a-InGaZnO4 obtained at a quenching rate of 270 K ps⁻¹, In atom (neighbours O at 2.02, 2.03, 2.08, 2.29 and 2.44 Å; nearest metal In at 3.17 Å; 4.91 Å from the defect) at an O vacancy (charge +1; the missing O was bonded to 2 In, 1 Ga and 1 Zn; nearest metals In at 1.9 Å, Zn at 2.3 Å, In at 2.8 Å, Ga at 3.3 Å and Ga at 3.4 Å) | LAK on r2SCAN geometries (remark: a learned potential made the glass; it may ionize in a larger cell; this form is never the stable one in HSE06) | net s spin on the atom (in its PAW sphere) 0.004 electrons | net p spin on the atom (in its PAW sphere) 0.001 electrons | net d spin on the atom (in its PAW sphere) 0.000 electrons